First-principles data

We ran GGA-PBEsol on the (001) surface of C49 TiSi2 (Cmcm) (5.4 Å film) and found that its density of states within about 0.2 eV of the Fermi energy is 0.504 states/eV per atom. We ran GGA-PBE on TiVSi2 (Immm) and found that its density of states within about 0.2 eV of the Fermi energy is 0.633 states/eV per atom and its mean Fermi velocity ⟨vF⟩ is 4.132 10⁵ m/s. When the (11-20) facet of rhombohedral AuIn4Ir (R-3m, rhombohedral) (slab thickness = 9.2 Å) is calculated with GGA-PBE, the density of states within about 0.2 eV of the Fermi energy is 0.557 states/eV per atom. When the (010) surface of WTiO4 (Cmmm) (10.3 Å film) is calculated with r²SCAN, the density of states within about 0.2 eV of the Fermi energy is 0.667 states/eV per atom. When a (0001) slab of Sb (around 15 Å in thickness) is calculated with DFT-LDA (remark: doubtful), the density of states within about 0.2 eV of the Fermi energy is 0.127 states/eV per atom. We ran WC on the (110) facet of NTi (slab thickness = 5.9 Å) and found that its density of states within about 0.2 eV of the Fermi energy is 0.517 states/eV per atom. When a (101) slab of Al2Cu (about 10 Å thick, with ruthenium in place of the outermost copper) is calculated with GGA-PBE, the density of states within about 0.2 eV of the Fermi energy is 0.384 states/eV per atom. When the (010) surface of orthorhombic MnCoSi (Pnma) (5.4 Å film) is calculated with DFT-LDA, the density of states within about 0.2 eV of the Fermi energy is 0.808 states/eV per atom, the near-EF spin polarization is -39.19 % and the max. atomic spin moment ms is 3.335 μB. We ran WC on the (11-20) surface of theta-TaN (P-6m2) (7.3 Å film) and found that its density of states within about 0.2 eV of the Fermi energy is 0.525 states/eV per atom. We ran GGA-PBE on the (110) facet of Heusler Co2FeSi (slab thickness = 4.0 Å) and found that its density of states within about 0.2 eV of the Fermi energy is 0.825 states/eV per atom, its near-EF spin polarization is -33.13 % and its max. atomic spin moment ms is 2.915 μB. When the (10-10) facet of trigonal CrFe2 (P-3m1, trigonal) (slab thickness = 13.7 Å) is calculated with GGA-PBEsol, the density of states within about 0.2 eV of the Fermi energy is 1.037 states/eV per atom, the near-EF spin polarization is 8.74 % and the max. atomic spin moment ms is 2.233 μB. We ran GGA-PBEsol on rhombohedral CdGe2Li2Sn (R3m, rhombohedral) and found that its density of states within about 0.2 eV of the Fermi energy is 0.172 states/eV per atom. When the (11-20) facet of hexagonal AsCuNa (P63/mmc, hexagonal) (slab thickness = 4.1 Å) is calculated with r²SCAN, the density of states within about 0.2 eV of the Fermi energy is 0.860 states/eV per atom. We ran r²SCAN on the (001) facet of monoclinic Mg2Si2Zn (P2/c, monoclinic) (slab thickness = 16.7 Å) and found that its density of states within about 0.2 eV of the Fermi energy is 0.104 states/eV per atom. We ran GGA-PBE on the (110) facet of body-centered cubic Ta (slab thickness = 7.0 Å) and found that its density of states within about 0.2 eV of the Fermi energy is 1.365 states/eV per atom. We ran r²SCAN on the (10-10) facet of hcp Hf (P63/mmc, hexagonal) (slab thickness = 16.4 Å) and found that its density of states within about 0.2 eV of the Fermi energy is 1.006 states/eV per atom.